Calculated properties

Calculations on Zn6SSe2Te3 in Pm (+1.5% biaxial strain in the (001) plane) with HSE06@PBE yield a theoretical smallest valence-to-conduction band gap at the same k-point of 1.829 eV.
With B3LYP, we obtain for ordered Zn0.5Hg0.5Se in P21/m, #11 (in the ZnHgS2 lattice) a theoretical smallest valence-to-conduction band gap at the same k-point of 1.425 eV.